{"compound": "the reaction Si2Cl6* → 2 SiCl3* on Co/Si-terminated CoSi(100) precovered with 1.3 iPr-amd per nm²", "system": "1.56 nm² cell, iPr-amd: N,N'-diisopropylacetamidinate", "method": "optB88-vdW//rev-vdW-DF2", "remark": "the same calculation in rev-vdW-DF2 missed its lab check on clean surfaces' barriers; only an estimate, as no saddle converged; the clean surface's cell may differ in width", "change in transition-state energy from the clean surface, with both energies relative to the gas [eV]": 0.54}